orthorhombic ordered W₀.₅Mo₀.₅O₃ (Imma), under 3 GPa by DFT (PBEsol) -> atomic volume 13.7 A^3/atom